With AM05, we obtain for V₃Cr₃W₂ in R-3m (remark: doubtful: it includes the strain energy of another functional's geometry) an alloy formation enthalpy from the Im-3m parent compounds V₃W₅ and V₃Cr₅ of 48.40 meV per atom.